DFT results

| compound | case | method | remark | ¹⁴N nuclear quadrupole coupling constant [MHz] | local spin population from Voronoi analysis [electrons] |
|---|---|---|---|---|---|
| monoclinic HfO2 | Al_Hf–N_O complex, charge +1, spin 1/2, on the O site with 3 Hf at a mean 2.08 Å, about C1 symmetry, nucleus: N with 1 O at 1.37 Å, 1 Al at 1.88 Å and 1 Hf at 2.14 Å, part of the defect and with the most spin | r²SCAN on HSE06 geometries | this charge is never the stable one | -6.06 | 0.742 |